DFT results

Crystal & Space group & System & Method & Result \\
\hline
SnTi₂Mg & P4/mmm & - & r²SCAN & cell length a 4.149 Å; unit-cell edge length c 4.334 Å \\
Al₈P₃As₂Sb₃ & Cm & N atom occupying an As lattice site (site 1 of 2), 1 in 4 & r²SCAN & cell length a 26.45 Å; b-axis length 4.022 Å; unit-cell edge length c 6.999 Å; ⟨d⟩ from the doped site to its 4 NNs 2.051 Å; relative change in volume per atom -4.404 % \\
Mn₂MgO₈ & - & two-dimensional structure & r²SCAN & cell length a 5.513 Å; vertical distance between the top and bottom atoms 6.570 Å \\
Sc6MoO12 & R-3 & - & HSE06 & cell length a 9.216 Å; unit-cell edge length c 8.715 Å \\